First-principles data

compound  system  method  remark  Si 2p3/2 BE (vs. E_vac of the adsorbate-free surface, one-point calibration to experiment) [eV]  ΔBE(Si 2p3/2) vs. the substrate peak [eV]
H-terminated Si(100)-(2×1) (one H per dimer atom)  surface Si atom (bonded to 3 Si, and to O of the adsorbate; level with the adsorbate-free surface's top heavy atom) beside reacted hexafluoroacetylacetone (enol) (turned into C5H3F6O2 (with H from the slab, on Si)), at a coverage of 0.85/nm²  HSE06 ΔSCF on r2SCAN+rVV10 geometries  its lab check passed, but had no case like this; other products may be lower  104.98  1.07